An O atom (bonded to 3 Zn at 1.86 to 1.90 Å) in amorphous In-Zn mixed oxide with a molar In-to-Zn ratio of 1:2 (defect-free, melt-quenched sample 6) was studied in HSE06 on r2SCAN geometries (remark: such values missed their lab check; a learned potential made the glass; the sign means little, as η is near 1), where its ¹⁷O quadrupole coupling C_Q (eQV_zz/h) equals -3.05 MHz.
the gas-phase abstraction SiCl(CH3)3 + GeH3 → Si(CH3)3 + GeH3Cl was studied in ωB97M-V//ωB97X-D3(BJ), where its quantum tunnelling correction factor at 100 °C from the Eckart model for the highest transition state equals 1, its quantum tunnelling correction factor at 200 °C from the Eckart model for the highest transition state equals 1, its quantum tunnelling correction factor at 300 °C from the Eckart model for the highest transition state equals 1 and its quantum tunnelling correction factor at 400 °C from the Eckart model for the highest transition state equals 1.